r²SCAN+rVV10 on r²SCAN geometries predicts that the recoil ejection of H from the surface of Si(110) with H beyond one per top Si atom, the excess being 9.6 per nm² (1.25 nm² slab at 0 K, outermost H launched along the outward normal, 1 bond to substrate Si) (remark: the same calculation in r2SCAN missed its lab check on differences between elements' cohesive energies) has an energy to remove a neutral H atom to infinity without relaxation of 3.73 eV.